According to r²SCAN, NbO$_2$F (Cc) has a net moment of 0.00 μB per atom.